First-principles data

1. Ba$_{2}$PdSr$_{3}$ [Immm, orthorhombic], (001) in-plane biaxial strain of -2.4%: r2SCAN longest distance from Ba to its first shell of neighbours 4.890 Å, strain normal to the (001) plane 1.782 %